First-principles data

We ran r²SCAN+rVV10 on polar Pca2₁ Hf$_{0.75}$Zr$_{0.25}$O$_{2}$ containing Al on 6.25% of cation sites together with compensating O-site vacancies on 1.56% of O sites (cell and ions relaxed to zero stress, single Hf$_{23}$Zr$_{7}$Al$_{2}$O$_{63}$ SQS cell) and found that its mean Born effective charge of Al is 3.35 e, its mean Born effective charge of Hf is 5.17 e, its mean Born effective charge of Zr is 5.26 e and its mean Born effective charge of O is -2.58 e.